tetragonal silver iron iodide (Ag2FeI4) (space group #121) | r2SCAN+U+rVV10 shifted to the HSE06 gap | photon energy hν at the 1 per micron onset of direct absorption: 3.02 eV | computed absorption onset energy minus bandgap: 0.16 eV | photon energy hν at the 10 per micron onset of direct absorption: 3.47 eV | absorption coefficient at 589 nm from direct transitions: 0.00 per μm | ideal solar cell efficiency for a 0.5 μm thick absorber with direct absorption only: 4.3 %